Computed values

Within LC-ωPBE-D3(BJ)/SMD//B3LYP-D4, the aqueous cleavage of the Si-Si bond of SiH2(OH)-Si(SiH3)3 (a cluster model of silicon) by F⁻ (3 further explicit waters, etchant at 1 mol/L, associative path) (remark: this method missed its lab check) is found to have a ΔG of the product complex vs. separated reactants (25 °C) of -34.1 kJ/mol. Within LC-ωPBE-D3(BJ)/SMD//B3LYP-D4, H3PO4-mediated Si–N bond cleavage in the Si(NHSiH3)3-NH2 cluster model of SiN_x in water (3 further explicit waters, etchant at 1 mol/L, associative path) (remark: this method missed its lab check) is found to have a ΔG of the product complex vs. separated reactants (25 °C) of -85.2 kJ/mol. the aqueous cleavage of the Si-N bond of Si(NH2)3-NHSiH3 (a cluster model of silicon nitride) by water (helped by F⁻) (3 further explicit waters, etchant at 1 mol/L, associative path) was studied in ωB97M-V/SMD//B3LYP-D4 (remark: this method missed its lab check), where its ΔG of the product complex vs. separated reactants (25 °C) equals -14.7 kJ/mol. Within DLPNO-CCSD(T)/CBS//B3LYP-D4 plus ωB97M-V/SMD solvation, the cleavage of the Si–Si bond in the Si cluster model SiH2(OH)-SiH3 by aqueous HF2⁻ (3 further explicit waters, etchant at 1 mol/L, associative path) (remark: this method missed its lab check) is found to have a ΔG of the product complex vs. separated reactants (25 °C) of -108.6 kJ/mol. Within r²SCAN-D4/SMD//B3LYP-D4, the aqueous cleavage of the Sn-O bond of Sn(OH)3-OIn(OH)2(H2O) (a cluster model of an oxide of In, Ga, Zn or Sn, such as IGZO or ITO) by HF2⁻ (3 further explicit waters, etchant at 1 mol/L, a path on which the metal first binds the new group) (remark: this method missed its lab check; includes the metal's uptake of water; the metal may hold too few waters; forms with a further bridge, which can be much lower, were left out) is found to have a ΔG of the product complex vs. separated reactants (25 °C) of -113.4 kJ/mol. Within LC-ωPBE-D3(BJ)/SMD//B3LYP-D4, the aqueous cleavage of the Ge-O bond of Ge(OH)3-OGeH3 (a cluster model of GeO2) by HF with H3O⁺ (3 further explicit waters, etchant at 1 mol/L, its parts already together, associative path) (remark: this method missed its lab check) is found to have a ΔG of the product complex vs. separated reactants (25 °C) of 15.3 kJ/mol. the aqueous cleavage of the Si-O bond of Si(CH2SiH3)(OH)2-OSiH3 (a cluster model of a low-k film or a silane's monolayer) by H3PO4 (3 further explicit waters, etchant at 1 mol/L, associative path) was studied in ωB97M-V/SMD//B3LYP-D4 (remark: this method missed its lab check), where its ΔG of the product complex vs. separated reactants (25 °C) equals 22.2 kJ/mol. Si–N bond cleavage by aqueous OH⁻ in the silicon nitride cluster model Si(NH2)2F-NHSiH3 (3 further explicit waters, etchant at 1 mol/L, associative path) was studied in r²SCAN-D4/SMD//B3LYP-D4 (remark: this method missed its lab check), where its ΔG of the product complex vs. separated reactants (25 °C) equals -31.8 kJ/mol. Within ωB97M-V/C-PCM//B3LYP-D4, hydrolysis of the Si–N bond in the silicon nitride cluster model Si(NHSiH3)F2-NHSiH3 by water in aqueous solution (3 further explicit waters, in pure water, associative path) (remark: this method missed its lab check) is found to have a ΔG of the product complex vs. separated reactants (25 °C) of -21.5 kJ/mol. Within LC-ωPBE-D3(BJ)/SMD//B3LYP-D4, P-O acid hydrolysis of PH(O)(OCH2CH3)-OCH2CH3 by H3O⁺(aq) (3 further explicit waters, etchant at 1 mol/L, associative path) (remark: this method missed its lab check; a structure keeps a stray imaginary mode; probably too high, as the hydronium must stay beside the bond) is found to have a ΔG of the product complex vs. separated reactants (25 °C) of 15.2 kJ/mol. the aqueous cleavage of the Si-N bond of Si(NH2)2(OH)-NHSiH3 (a cluster model of silicon nitride) by H3PO4 (3 further explicit waters, etchant at 1 mol/L, associative path) was studied in ωB97M-V/SMD//B3LYP-D4 (remark: this method missed its lab check), where its ΔG of the product complex vs. separated reactants (25 °C) equals -90.1 kJ/mol. the aqueous cleavage of the Ta-O bond of TaO(OH)2-OTaO(OH)2 (a cluster model of Ta2O5) by NH2OH (by its O) (3 further explicit waters, etchant at 1 mol/L, a path on which the metal first binds the new group) was studied in PBE0-D3(BJ)/SMD//B3LYP-D4 (remark: this method missed its lab check; includes the metal's uptake of water; the metal may hold too few waters; forms with a further bridge, which can be much lower, were left out), where its ΔG of the product complex vs. separated reactants (25 °C) equals -24.3 kJ/mol. the aqueous cleavage of the B-N bond of B(OH)2-NHSiH3 (a cluster model of SiBN) by HF2⁻ (3 further explicit waters, etchant at 1 mol/L, associative path) was studied in DLPNO-CCSD(T)/CBS//B3LYP-D4 plus ωB97M-V/SMD solvation (remark: this method missed its lab check), where its ΔG of the product complex vs. separated reactants (25 °C) equals 9.0 kJ/mol. Within ωB97M-V/C-PCM//B3LYP-D4, the aqueous Si(OSiH3)F2-OSiH3 + HF + H3O⁺ reaction (Si–O cleavage, SiO2 cluster model) (3 further explicit waters, etchant at 1 mol/L, its parts already together, associative path) (remark: this method missed its lab check) is found to have a ΔG of the product complex vs. separated reactants (25 °C) of 34.9 kJ/mol. HBr attack on an In(OH)2(H2O)-AsH2 cluster representing InAs with In–As bond rupture in aqueous medium (3 further explicit waters, etchant at 1 mol/L, its parts already together, a path on which the metal first binds the new group) was studied in DLPNO-CCSD(T)/CBS//B3LYP-D4 plus ωB97M-V/SMD solvation (remark: this method missed its lab check; includes the metal's uptake of water; the metal may hold too few waters), where its ΔG of the product complex vs. separated reactants (25 °C) equals -17.9 kJ/mol. the aqueous cleavage of the Si-N bond of Si(NH2)2F-NHSiH3 (a cluster model of silicon nitride) by H3PO4 (no further explicit waters, etchant at 1 mol/L, associative path) was studied in DLPNO-CCSD(T)/CBS//B3LYP-D4 plus ωB97M-V/SMD solvation (remark: this method missed its lab check), where its ΔG of the product complex vs. separated reactants (25 °C) equals -58.2 kJ/mol. the reaction of the HF2⁻ anion with Al(OH)F(H2O)–OAl(OH)2(H2O) (model compound for Al2O3) that cleaves the Al–O linkage in water (3 further explicit waters, etchant at 1 mol/L, a path on which the metal first binds the new group) was studied in PBE0-D3(BJ)/SMD//B3LYP-D4 (remark: this method missed its lab check; includes the metal's uptake of water; the metal may hold too few waters; forms with a further bridge, which can be much lower, were left out), where its ΔG of the product complex vs. separated reactants (25 °C) equals -50.6 kJ/mol. aqueous Si-O bond rupture in the SiF3-OSi(NH2)3 cluster model of Si oxynitride with OH⁻ as the etching species (3 further explicit waters, etchant at 1 mol/L, associative path) was studied in LC-ωPBE-D3(BJ)/SMD//B3LYP-D4 (remark: this method missed its lab check), where its ΔG of the product complex vs. separated reactants (25 °C) equals -55.6 kJ/mol. the aqueous cleavage of the Si-Si bond of Si(OH)3-SiH3 (a cluster model of silicon) by F⁻ (3 further explicit waters, etchant at 1 mol/L, associative path) was studied in ωB97M-V/C-PCM//B3LYP-D4 (remark: this method missed its lab check), where its ΔG of the product complex vs. separated reactants (25 °C) equals -88.4 kJ/mol. the reaction of the OH⁻ anion with Ge(OH)3–SiH3 (model compound for SiGe) that cleaves the Ge–Si linkage in water (3 further explicit waters, etchant at 1 mol/L, associative path) was studied in PBE0-D3(BJ)/SMD//B3LYP-D4 (remark: this method missed its lab check), where its ΔG of the product complex vs. separated reactants (25 °C) equals -12.0 kJ/mol. Within ωB97M-V/C-PCM//B3LYP-D4, the aqueous Si(OSiH3)(OH)F-OSiH3 + HF + H3O⁺ reaction (Si–O cleavage, SiO2 cluster model) (3 further explicit waters, etchant at 1 mol/L, its parts already together, associative path) (remark: this method missed its lab check) is found to have a ΔG of the product complex vs. separated reactants (25 °C) of 27.8 kJ/mol. Within ωB97M-V/C-PCM//B3LYP-D4, Si-N bond breaking by H2O, with assistance from H3PO4, in the water-solvated Si(NH2)3-N(CH3)2 cluster model of SiCN (3 further explicit waters, etchant at 1 mol/L, associative path) (remark: this method missed its lab check) is found to have a ΔG of the product complex vs. separated reactants (25 °C) of -131.8 kJ/mol. the aqueous-phase reaction of H2O with the hydrogen-terminated Si10 cage that cleaves the SiF2-Si bond at an edge site representing the (100) surface (3 further explicit waters, in pure water, associative path) was studied in ωB97M-V/C-PCM//B3LYP-D4 (remark: this method missed its lab check), where its ΔG of the product complex vs. separated reactants (25 °C) equals -77.3 kJ/mol. Within LC-ωPBE-D3(BJ)/SMD//B3LYP-D4, Si–Si bond breaking by F⁻ attack on SiH2F-SiH3 in water (cluster model for Si) (3 further explicit waters, etchant at 1 mol/L, associative path) (remark: this method missed its lab check) is found to have a ΔG of the product complex vs. separated reactants (25 °C) of -90.8 kJ/mol. the silicon nitride wet-etch step in which aqueous H3O⁺ breaks the Si-N bond of the model cluster Si(NH2)2(OH)-NHSiH3 by acid hydrolysis (no further explicit waters, etchant at 1 mol/L, associative path) was studied in DLPNO-CCSD(T)/CBS//B3LYP-D4 plus ωB97M-V/SMD solvation (remark: this method missed its lab check; with so few waters the separated reactants lie too high, so the etchant seems too reactive), where its ΔG of the product complex vs. separated reactants (25 °C) equals -107.7 kJ/mol. Within PBE0-D3(BJ)/SMD//B3LYP-D4, aqueous-phase rupture of the Al–N linkage in Al(OH)2(H2O)-NHAl(OH)2(H2O), a cluster mimicking AlN, by HF2⁻ in the presence of NH4⁺ (3 further explicit waters, etchant at 1 mol/L, its parts already together, a path on which the metal first binds the new group) (remark: this method missed its lab check; includes the metal's uptake of water; the metal may hold too few waters; forms with a further bridge, which can be much lower, were left out) is found to have a ΔG of the product complex vs. separated reactants (25 °C) of -101.1 kJ/mol. Within LC-ωPBE-D3(BJ)/SMD//B3LYP-D4, the aqueous reaction of H3PO4 with Ti(OH)3-NH2 (a model cluster for the oxidised surface of titanium nitride) that breaks the Ti–N bond (3 further explicit waters, etchant at 1 mol/L, a path on which the metal first binds the new group) (remark: this method missed its lab check; includes the metal's uptake of water; the metal may hold too few waters) is found to have a ΔG of the product complex vs. separated reactants (25 °C) of -53.9 kJ/mol. Within PBE0-D3(BJ)/SMD//B3LYP-D4, the aqueous cleavage of the Ge-Ge bond of Ge(GeH3)(OH)2-GeH3 (a cluster model of germanium) by OH⁻ with N(CH3)4⁺ (3 further explicit waters, etchant at 1 mol/L, its parts already together, associative path) (remark: this method missed its lab check) is found to have a ΔG of the product complex vs. separated reactants (25 °C) of 3.1 kJ/mol. Within LC-ωPBE-D3(BJ)/SMD//B3LYP-D4, HF-mediated Si–N bond cleavage in the Si(NH2)(OH)2-N(SiH3)2 cluster model of SiN_x in water (3 further explicit waters, etchant at 1 mol/L, associative path) (remark: this method missed its lab check) is found to have a ΔG of the product complex vs. separated reactants (25 °C) of -64.6 kJ/mol. Within r²SCAN-D4/SMD//B3LYP-D4, the reaction of the OH⁻ anion with Si(OH)3–SnH3 (model compound for SiGeSn) that cleaves the Si–Sn linkage in water (3 further explicit waters, etchant at 1 mol/L, associative path) (remark: this method missed its lab check) is found to have a ΔG of the product complex vs. separated reactants (25 °C) of -100.2 kJ/mol. Within ωB97M-V/C-PCM//B3LYP-D4, the aqueous cleavage of the Ge-Ge bond of Ge(OH)2-Ge on an edge of a ten-atom cage cut from germanium and capped with H, as on a (100) face (a cluster model of germanium) by HF (3 further explicit waters, etchant at 1 mol/L, associative path) (remark: this method missed its lab check) is found to have a ΔG of the product complex vs. separated reactants (25 °C) of 26.8 kJ/mol. Within r²SCAN-D4/SMD//B3LYP-D4, the aqueous cleavage of the Si-O bond of Si(OSiH3)F2-OSiH3 (a cluster model of SiO2) by HF2⁻ (3 further explicit waters, etchant at 1 mol/L, associative path) (remark: this method missed its lab check) is found to have a ΔG of the product complex vs. separated reactants (25 °C) of -17.7 kJ/mol.